Computed values

We ran r²SCAN+rVV10 on one NH3 molecule in hydrogenated amorphous silicon carbon nitride (SiCN:H) with 39 at.% H (model composition Si$_{36}$N$_{22}$C$_{28}$H$_{54}$) (at one cell's lowest site, centred 2.51 Å from the nearest atom of the undisturbed glass, closest contact H to H 2.26 Å, at rest) (remark: the glass is a bond-switching model) and found that its net Bader charge on the molecule is 0.01 e, its largest bond distance within the molecule is 1.022 Å, its maximum atomic displacement of the glass is 0.23 Å and its energy cost of deforming the glass is 0.03 eV. We ran r²SCAN+rVV10 on one H2 molecule in Si$_{27}$C$_{18}$O$_{45}$H$_{54}$ model of porous organosilicate glass (SiCOH) with two methyls for every three silicon atoms (at one cell's lowest site, centred 2.7 Å from the nearest atom of the undisturbed glass, closest contact H to H 2.56 Å, at rest) (remark: the glass is a bond-switching model) and found that its net Bader charge on the molecule is 0.01 e, its molecular bond length is 0.745 Å, its maximum atomic displacement of the glass is 0.08 Å and its energy cost of deforming the glass is 0.00 eV. We ran r²SCAN+rVV10 on one HF molecule in hydrogenated amorphous silicon carbon nitride (SiCN:H) with 21 at.% H (model composition Si$_{46}$N$_{32}$C$_{26}$H$_{28}$) (at one cell's bottleneck, in a ring of 9 Si, 4 C and 5 N atoms, centred 1.35 Å from the nearest atom of the undisturbed glass, closest contact H to H 1.80 Å, at the transition state) (remark: the glass is a bond-switching model; for the intact gas, which may also react with the glass) and found that its net Bader charge on the molecule is -0.07 e, its molecular bond length is 0.959 Å, its maximum atomic displacement of the glass is 0.85 Å and its energy cost of deforming the glass is 0.52 eV. We ran r²SCAN+rVV10 on one CO2 molecule in SiO$_2$ (amorphous) (at one cell's lowest site, centred 3.04 Å from the nearest atom of the undisturbed glass, closest contact O to O 3.04 Å, at rest) (remark: a learned potential made the glass) and found that its net Bader charge on the molecule is -0.02 e, its largest bond distance within the molecule is 1.170 Å, its maximum atomic displacement of the glass is 0.19 Å and its energy cost of deforming the glass is 0.01 eV.